DFT results

Sr5Cr5Si6 (Cm); DFT-PBEsol; mean distance between the Cr site and its first-shell neighbors: 2.465 Å